Computed values

CuPt₇ (No. 225) | LDA | N(E) within ~0.4 eV of EF 1.195 states/eV per atom
Hg₂SiTe₄ (No. 121), (101) surface, thickness t = 16.7 Å | HISS | conduction band minimum below the vacuum level 3.98 eV
Zr4TaC4 (I4/m), (100) surface, 14.5 Å film | HSE06 | N(E) within ~0.2 eV of EF 0.377 states/eV per atom
LiBeN (P21/c), (001) surface, 4.7 Å film | PBEsol | γ_surf 2.58 J m-2
AuMgSb (No. 216), (110) surface, thickness t = 13.7 Å | PBEsol | N(E) within ~0.2 eV of EF 0.211 states/eV per atom
Bi₄Ba₃Li₄ (No. 12), neutral v_{Bi} center (6-fold site), 33-site supercell | r²SCAN | mean outward relaxation of the nearest neighbours around the defect 0.194 Å | maximum change in position of a host atom 0.260 Å
CuCo₃LaC (No. 191), P_{C} center, sublattice concentration 1/6 | r²SCAN | a-axis length 5.152 Å | c-axis lattice parameter 6.716 Å | average bond length at the dopant site (6 nearest neighbors) 2.110 Å | per-atom volume change ΔV/V0 2.703 %
Mo₆Ti₂CN₃ (No. 5), P_{N} center (next to 6 Mo), sublattice concentration 1/9 | HSE06 | N(E) within ~0.4 eV of EF 0.375 states/eV per atom
Si₂C (No. 8) | PBEsol | N(E) within ~0.4 eV of EF 0.186 states/eV per atom
Y₅Si₃ (No. 140), neutral v_{Y} center (8-fold site), 32-site supercell | r²SCAN | mean outward relaxation of the nearest neighbours around the defect -0.103 Å | maximum change in position of a host atom 0.613 Å
Rh₇Yb₄Sb₆ (No. 229), In_{Sb} center, sublattice concentration 1/24 | r²SCAN+rVV10 (remark: doubtful: it includes the strain energy of another functional's geometry) | substitutional energy 0.60 eV
ZnCd₅Se₄Te₂ (No. 8) | HSE06 | calculated largest spacing between adjacent energy levels near the Fermi level 1.329 eV | calculated energy separation between the highest filled and lowest empty states 1.329 eV
Ag₂Mg₅Ca (No. 71), (010) surface, thickness t = 13.0 Å | r²SCAN+D3(BJ)-ATM | N(E) within ~0.2 eV of EF 0.506 states/eV per atom
RuLiO₃ (No. 12) | HSE06 | formation energy from the elements -1.12 eV per atom
LiO (No. 187), neutral v_{Li} center (site 2 of 2), O-rich case, periodic cell with 48 atoms | PBEsol | formation energy E_f 0.38 eV
SiO₂ (No. 182), Te_{Si} center, sublattice concentration 1/12 | HSE06 | calculated largest spacing between adjacent energy levels near the Fermi level 5.004 eV | calculated energy separation between the highest filled and lowest empty states 5.004 eV; vs experimental value: undoped SiO2 (phase not stated): band gap = 9.0 eV (indirect)